Calculations on ZrO2 (polar orthorhombic, No. 29) doped with Sr and Ta on 3.12% and 6.25% of the cation sites respectively (stress-free, one quasi-random Zr29Ta2SrO64 cell, uniform polarization reversal with the polar and spacer layers swapping roles) with PBEsol (remark: not checked against measurements) yield a switching barrier of 38.3 meV per formula unit, an energy of the reversed state relative to the start, with the dopants left in place of 0.2 meV per formula unit and a spontaneous polarization (half the charge switched along c) of 54.2 μC/cm². With LDA, we obtain for HfO2 (polar orthorhombic, No. 29) doped with Sc and W on 6.25% and 3.12% of the cation sites respectively (stress-free, one quasi-random Hf29Sc2WO64 cell, uniform polarization reversal through the tetragonal structure) (remark: not checked against measurements) a switching barrier of 69.8 meV per formula unit, an energy of the reversed state relative to the start, with the dopants left in place of -2.2 meV per formula unit and a spontaneous polarization (half the charge switched along c) of 56.8 μC/cm². With PBEsol, we obtain for La-substituted polar orthorhombic HfO2 with La on 6.25% of cation sites and 1.56% of the O sites vacant to compensate it ((001) film at -3% biaxial strain, one quasi-random Hf30La2O63 cell, uniform polarization reversal with oxygen crossing the cation planes, through Pbcm) (remark: not checked against measurements) a switching barrier of 115.8 meV per formula unit, an energy of the reversed state relative to the start, with the dopants left in place of 5.3 meV per formula unit and a spontaneous polarization (half the charge switched along c) of 64.3 μC/cm². Calculations on Na-substituted wurtzite ZnO, 8.33% on cation sites, with 4.17% of O sites vacant to compensate (stress-free, one quasi-random Zn44Na4O46 cell, lowest unconstrained path found for polarization reversal in 48 formula units) with HSE06 on r²SCAN+rVV10 geometries (remark: not checked against measurements) yield a switching barrier of 40.4 meV per formula unit. With HSE06 on r²SCAN+rVV10 geometries, we obtain for Mg-Zr co-doped wurtzite AlN with 8.33% Mg and 8.33% Zr on the cation sites ((0001) film at +1% biaxial strain, one quasi-random Al40Mg4Zr4N48 cell, uniform polarization reversal through the layered hexagonal structure) (remark: not checked against measurements) a switching barrier of 252.3 meV per formula unit. With HSE06 on r²SCAN+rVV10 geometries, we obtain for Zn-Si co-doped wurtzite GaN with 16.7% Zn and 16.7% Si on the cation sites ((0001) film at +2% biaxial strain, one quasi-random Ga32Zn8Si8N48 cell, lowest unconstrained path found for polarization reversal in 48 formula units) (remark: not checked against measurements) a switching barrier of 92.4 meV per formula unit. Calculations on Mg-substituted polar orthorhombic Hf0.5Zr0.5O2 with Mg on 6.25% of cation sites and 3.12% of the O sites vacant to compensate it ((001) film at -2% biaxial strain, one quasi-random Hf15Zr15Mg2O62 cell, lowest unconstrained path found for polarization reversal in 32 formula units) with r2SCAN (remark: not checked against measurements) yield a switching barrier of 28.8 meV per formula unit. Calculations on nitrogen-doped polar orthorhombic Hf0.5Zr0.5O2 (space group Pca2_1), N on 3.12% of anion sites, compensating V_O on 1.56% of O sites ((001) film at -2% biaxial strain, one quasi-random Hf16Zr16O61N2 cell, lowest unconstrained path found for polarization reversal in 32 formula units) with PBEsol (remark: not checked against measurements; the path passes a structure below both polar states) yield a switching barrier of 37.6 meV per formula unit. Calculations on La-substituted polar orthorhombic ZrO2 with La on 6.25% of cation sites and 1.56% of the O sites vacant to compensate it ((111) film at -3% biaxial strain, one quasi-random Zr30La2O63 cell, uniform polarization reversal with the polar and spacer layers swapping roles) with r²SCAN+rVV10 (remark: not checked against measurements) yield a switching barrier of 40.9 meV per formula unit, an energy of the reversed state relative to the start, with the dopants left in place of 36.2 meV per formula unit, a spontaneous polarization (half the charge switched along c) of 50.8 μC/cm² and a spontaneous polarization (normal to the film) of 30.7 μC/cm². With LDA, we obtain for Zn-Hf co-doped wurtzite AlN with 8.33% Zn and 8.33% Hf on the cation sites ((0001) film at -2% biaxial strain, one quasi-random Al40Zn4Hf4N48 cell, uniform polarization reversal through the layered hexagonal structure) (remark: not checked against measurements) a switching barrier of 485.4 meV per formula unit, an energy of the reversed state relative to the start, with the dopants left in place of 4.0 meV per formula unit and a spontaneous polarization (half the charge switched along c) of 138.0 μC/cm². With LDA, we obtain for polar orthorhombic (Pca21) Hf0.5Zr0.5O2 with Sc on 12.5% of the cation sites and compensating vacancies on 3.12% of the O sites ((001) film at -2% biaxial strain, one quasi-random Hf14Zr14Sc4O62 cell, lowest unconstrained path found for polarization reversal in 32 formula units) (remark: not checked against measurements; the polar phase is strongly distorted) a switching barrier of 16.1 meV per formula unit. With PBEsol, we obtain for hexagonal wurtzite AlN with a cation-site Zn fraction of 4.17% and an anion-site O fraction of 4.17% (stress-free, one quasi-random Al46Zn2N46O2 cell, uniform polarization reversal through the layered hexagonal structure) (remark: not checked against measurements) a switching barrier of 194.3 meV per formula unit and an energy of the reversed state relative to the start, with the dopants left in place of -0.7 meV per formula unit. Calculations on polar orthorhombic (Pca21) ZrO2 with In on 6.25% of the cation sites and compensating vacancies on 1.56% of the O sites ((111) film at +2% biaxial strain, one quasi-random Zr30In2O63 cell, uniform polarization reversal with the polar and spacer layers swapping roles) with r2SCAN (remark: not checked against measurements) yield a switching barrier of 23.5 meV per formula unit, an energy of the reversed state relative to the start, with the dopants left in place of 5.1 meV per formula unit and a spontaneous polarization (half the charge switched along c) of 41.5 μC/cm². Calculations on Mg-Zr co-doped wurtzite AlN with 16.7% Mg and 16.7% Zr on the cation sites ((0001) film at -2% biaxial strain, one quasi-random Al32Mg8Zr8N48 cell, lowest unconstrained path found for polarization reversal in 48 formula units) with r2SCAN (remark: not checked against measurements) yield a switching barrier of 66.4 meV per formula unit. Calculations on polar orthorhombic (Pca21) HfO2 with N on 3.12% of the anion sites and compensating vacancies on 1.56% of the O sites ((001) film at 0% biaxial strain, Hf32O61N2 cell, uniform polarization reversal through the tetragonal structure) with HSE06 on r²SCAN+rVV10 geometries (remark: not checked against measurements) yield a switching barrier of 71.3 meV per formula unit. With HSE06 on r²SCAN+rVV10 geometries, we obtain for Hf0.5Zr0.5O2 (polar orthorhombic, No. 29) doped with Y and Ta on 6.25% and 6.25% of the cation sites respectively ((001) film at +2% biaxial strain, one quasi-random Hf14Zr14Y2Ta2O64 cell, uniform polarization reversal with oxygen crossing the cation planes, through Pbcm) (remark: not checked against measurements) a switching barrier of 192.1 meV per formula unit. Calculations on nitrogen-doped polar orthorhombic ZrO2 (space group Pca2_1), N on 3.12% of anion sites, compensating V_O on 1.56% of O sites ((111) film at +2% biaxial strain, Zr32O61N2 cell, uniform polarization reversal with oxygen crossing the cation planes, through Pbcm) with PBEsol (remark: not checked against measurements) yield a switching barrier of 159.3 meV per formula unit, an energy of the reversed state relative to the start, with the dopants left in place of 15.5 meV per formula unit and a spontaneous polarization (half the charge switched along c) of 69.6 μC/cm². Calculations on hexagonal wurtzite AlN with a cation-site Hf fraction of 2.08% and an anion-site C fraction of 2.08% (stress-free, one quasi-random Al47HfCN47 cell, lowest unconstrained path found for polarization reversal in 48 formula units) with r²SCAN+rVV10 (remark: not checked against measurements) yield a switching barrier of 85.6 meV per formula unit. Calculations on Ti-alloyed polar Pca2₁ Hf0.5Zr0.5O2 with Ti on 12.5% of cation sites ((111) film at 0% biaxial strain, one quasi-random Hf14Zr14Ti4O64 cell, uniform polarization reversal with oxygen crossing the cation planes, through Pbcm) with LDA (remark: not checked against measurements) yield a switching barrier of 118.5 meV per formula unit, an energy of the reversed state relative to the start, with the dopants left in place of 0.3 meV per formula unit and a spontaneous polarization (half the charge switched along c) of 67.3 μC/cm². With LDA, we obtain for Ca-Sn co-doped wurtzite AlN with 4.17% Ca and 4.17% Sn on the cation sites (stress-free, one quasi-random Al44Ca2Sn2N48 cell, uniform polarization reversal through the layered hexagonal structure) (remark: not checked against measurements) a switching barrier of 200.6 meV per formula unit, an energy of the reversed state relative to the start, with the dopants left in place of 3.9 meV per formula unit and a spontaneous polarization (half the charge switched along c) of 132.0 μC/cm².